Simulation summary

[r2SCAN shifted to the HSE06 gap] RbLuO2 (P6_3/mmc, No. 194): threshold energy for direct absorption of 1 per micrometer = 5.20 eV, theoretical blueshift of the absorption onset from the bandgap = 0.04 eV, threshold energy for direct absorption of 10 per micrometer = 5.65 eV, α_direct at λ = 589 nm = 0.00 per μm, limiting efficiency of a 0.5-micrometre-thick solar cell based on the direct absorption spectrum = 0.0 %
[r2SCAN shifted to the HSE06 gap + SOC] Na4PbF6 (Cmcm): threshold energy for direct absorption of 1 per micrometer = 5.82 eV, theoretical blueshift of the absorption onset from the bandgap = 0.19 eV, threshold energy for direct absorption of 10 per micrometer = 5.82 eV, α_direct at λ = 589 nm = 0.00 per μm, limiting efficiency of a 0.5-micrometre-thick solar cell based on the direct absorption spectrum = 0.0 %
[r2SCAN+rVV10 shifted to the HSE06 gap] C6H8CdN10O4 (C2/c, No. 15): threshold energy for direct absorption of 1 per micrometer = 5.75 eV, theoretical blueshift of the absorption onset from the bandgap = 0.02 eV, threshold energy for direct absorption of 10 per micrometer = 5.78 eV, α_direct at λ = 589 nm = 0.00 per μm, limiting efficiency of a 0.5-micrometre-thick solar cell based on the direct absorption spectrum = 0.0 %
[r2SCAN shifted to the HSE06 gap + SOC] bismuth indate (Pnma, No. 62): threshold energy for direct absorption of 1 per micrometer = 3.52 eV, theoretical blueshift of the absorption onset from the bandgap = 0.12 eV, threshold energy for direct absorption of 10 per micrometer = 3.76 eV, α_direct at λ = 589 nm = 0.00 per μm, limiting efficiency of a 0.5-micrometre-thick solar cell based on the direct absorption spectrum = 1.1 %
[r2SCAN shifted to the HSE06 gap] La4Al6O15 (C2/c, No. 15): threshold energy for direct absorption of 1 per micrometer = 6.37 eV, theoretical blueshift of the absorption onset from the bandgap = 0.23 eV, threshold energy for direct absorption of 10 per micrometer = 6.67 eV, α_direct at λ = 589 nm = 0.00 per μm, limiting efficiency of a 0.5-micrometre-thick solar cell based on the direct absorption spectrum = 0.0 %
[r2SCAN+rVV10 shifted to the HSE06 gap] C7H13CoN12 (P-1): threshold energy for direct absorption of 1 per micrometer = 3.62 eV, theoretical blueshift of the absorption onset from the bandgap = 0.02 eV, threshold energy for direct absorption of 10 per micrometer = 4.43 eV, α_direct at λ = 589 nm = 0.00 per μm, limiting efficiency of a 0.5-micrometre-thick solar cell based on the direct absorption spectrum = 0.7 %
[r2SCAN shifted to the HSE06 gap] FrY2F7 (Cmmm): threshold energy for direct absorption of 1 per micrometer = 8.79 eV, theoretical blueshift of the absorption onset from the bandgap = 0.30 eV, threshold energy for direct absorption of 10 per micrometer = 10.14 eV, α_direct at λ = 589 nm = 0.00 per μm, limiting efficiency of a 0.5-micrometre-thick solar cell based on the direct absorption spectrum = 0.0 %
[r2SCAN+U shifted to the HSE06 gap] DyFeO3 orthoferrite (remark: 4f levels left out): threshold energy for direct absorption of 1 per micrometer = 3.73 eV, theoretical blueshift of the absorption onset from the bandgap = 0.09 eV, threshold energy for direct absorption of 10 per micrometer = 3.95 eV, α_direct at λ = 589 nm = 0.00 per μm, limiting efficiency of a 0.5-micrometre-thick solar cell based on the direct absorption spectrum = 0.5 %
[r2SCAN+rVV10 shifted to the HSE06 gap] tetragonal antiperovskite lithium hydroxide chloride: threshold energy for direct absorption of 1 per micrometer = 7.13 eV, theoretical blueshift of the absorption onset from the bandgap = 0.07 eV, threshold energy for direct absorption of 10 per micrometer = 7.79 eV, α_direct at λ = 589 nm = 0.00 per μm, limiting efficiency of a 0.5-micrometre-thick solar cell based on the direct absorption spectrum = 0.0 %
[r2SCAN shifted to the HSE06 gap] FrCuScF6 (Imma, No. 74): threshold energy for direct absorption of 1 per micrometer = 4.66 eV, theoretical blueshift of the absorption onset from the bandgap = 0.09 eV, threshold energy for direct absorption of 10 per micrometer = 6.23 eV, α_direct at λ = 589 nm = 0.00 per μm, limiting efficiency of a 0.5-micrometre-thick solar cell based on the direct absorption spectrum = 0.0 %
[r2SCAN shifted to the HSE06 gap] K5U2O4F9 (C2/c, No. 15): threshold energy for direct absorption of 1 per micrometer = 5.59 eV, theoretical blueshift of the absorption onset from the bandgap = 0.42 eV, threshold energy for direct absorption of 10 per micrometer = 6.10 eV, α_direct at λ = 589 nm = 0.00 per μm, limiting efficiency of a 0.5-micrometre-thick solar cell based on the direct absorption spectrum = 0.0 %
[r2SCAN+rVV10 shifted to the HSE06 gap] K2NdYS4 (P2/m, No. 10) (remark: 4f levels left out): threshold energy for direct absorption of 1 per micrometer = 3.66 eV, theoretical blueshift of the absorption onset from the bandgap = 0.50 eV, threshold energy for direct absorption of 10 per micrometer = 3.84 eV, α_direct at λ = 589 nm = 0.00 per μm, limiting efficiency of a 0.5-micrometre-thick solar cell based on the direct absorption spectrum = 0.9 %